DFT results

BeCdHg2Zn4Se4Te4 [Fmm2, No. 42] | hybrid DFT (HSE06) (remark: doubtful: it includes the strain energy of another functional's geometry) | formation energy referenced to the Pmm2 phases of CdHgZn2Se2Te2 and BeHgZn2Se2Te2: 4.258 meV atom⁻¹